Calculations on NbTi$_2$Ru (P4/mmm) with rev-vdW-DF2 yield a ΔE$_f$ of -0.37 eV/atom.
With LAK, we obtain for SrSn4Se5 (Immm) (remark: doubtful: it includes the strain energy of another functional's geometry) a ΔE$_f$ of -0.68 eV/atom.
With LDA, we obtain for CaLaSi2 (Cmcm) (remark: doubtful: it includes the strain energy of another functional's geometry) a ΔE$_f$ of -0.67 eV/atom.
Calculations on BaPd$_2$P$_4$ (I4/mmm) with PET-OMat-S (machine-learned potential) yield a ΔE$_f$ of -0.67 eV/atom.
With optPBE-vdW, we obtain for KLiTa$_2$O$_6$ (Fm$\bar{3}$m) a ΔE$_f$ of -2.84 eV/atom.
Calculations on ordered Sn$_{0.8}$Ge$_{0.1}$Si$_{0.1}$ (I$\bar{4}$) with MACE-MPA-0 (machine-learned potential) yield a ΔE$_f$ of 0.05 eV/atom.
Experimentally, SrWO4 (I41/a) has a formation enthalpy of -393 kcal/mol (298 K). With N12, we obtain for SrWO$_4$ (R$\bar{3}$m) a ΔE$_f$ of -2.27 eV/atom.
Calculations on Ag2Si (Immm) with GGA-PBEsol yield a ΔE$_f$ of 0.17 eV/atom.
With HSE, we obtain for RhCu2Al (P4mm) (remark: doubtful: it includes the strain energy of another functional's geometry) a ΔE$_f$ of -0.48 eV/atom.
With rev-vdW-DF2, we obtain for Au$_2$CuZn$_4$ (R$\bar{3}$m) (remark: doubtful: it includes the strain energy of another functional's geometry) a ΔE$_f$ of -0.14 eV/atom.
Calculations on Bi$_3$S$_3$O$_2$ (I4/mmm) with MACE-MPA-0+D3(BJ) (machine-learned potential) yield a ΔE$_f$ of -0.93 eV/atom.
With GGA-PBEsol, we obtain for LiCdIrH6 (F-43m) a ΔE$_f$ of -0.26 eV/atom.
Calculations on KNaLiAsS$_4$ (I$\bar{4}$) with optPBE-vdW yield a ΔE$_f$ of -0.99 eV/atom.
With PET-OMat-S (machine-learned potential), we obtain for Cu$_2$GaSi (P4/mmm) a ΔE$_f$ of 0.08 eV/atom.
Calculations on InFeF$_6$ (P$\bar{1}$) with r2SCAN+rVV10 yield a ΔE$_f$ of -2.73 eV/atom.
Calculations on LaPt$_4$Al$_3$ (R$\bar{3}$m) with r²SCAN yield a ΔE$_f$ of -1.18 eV/atom.
Calculations on WPd$_3$In$_2$ (P4/mmm) with SCAN+rVV10 yield a ΔE$_f$ of -0.21 eV/atom.
With GGA-PBEsol, we obtain for Ti$_2$AlSiGe (Imm2) a ΔE$_f$ of -0.55 eV/atom.
Calculations on CaAl$_2$SiGeO$_8$ (P3) with SCAN+rVV10 yield a ΔE$_f$ of -3.04 eV/atom.
With optB88-vdW, we obtain for SbBP$_2$ (P3m1) a ΔE$_f$ of 0.18 eV/atom.
With BEEF-vdW, we obtain for Cd5ZnS4Se2 (Pmm2) a ΔE$_f$ of -0.68 eV/atom.
With r²SCAN, we obtain for MgHfO3 (Cmcm) a ΔE$_f$ of -3.27 eV/atom.
With HSE, we obtain for Heusler NbRu2Ga (Fm-3m) a ΔE$_f$ of -0.78 eV/atom.
With HSE, we obtain for HgMn$_3$Se$_3$Te (P3m1) (remark: not the ground state) a ΔE$_f$ of -0.80 eV/atom.